First-principles data

r2SCAN predicts that Re3Ir (P63/mmc) has a shear modulus of 219 GPa and a modulus of elasticity of 553 GPa.

r2SCAN gives Li4Sr2YAlSiN6 (Cm) a shear modulus of 66 GPa and a modulus of elasticity of 162 GPa.

r2SCAN gives Th7Co4Ge3Si6 (P-6) a shear modulus of 58 GPa and a modulus of elasticity of 151 GPa.

r²SCAN+rVV10 gives CsYS2 (R-3m) a shear modulus of 29 GPa and a modulus of elasticity of 72 GPa.

r2SCAN gives Cd15PdTe15 (Pc) a shear modulus of 14 GPa and a modulus of elasticity of 37 GPa.

r2SCAN predicts that Sc6Ta2C7 (P4332) has a shear modulus of 122 GPa and a modulus of elasticity of 289 GPa.

r2SCAN gives calcite-type zinc(II) carbonate a shear modulus of 58 GPa and a modulus of elasticity of 152 GPa.

r²SCAN+rVV10 predicts that BaHfAs2 (R-3m) has a shear modulus of 44 GPa and a modulus of elasticity of 110 GPa.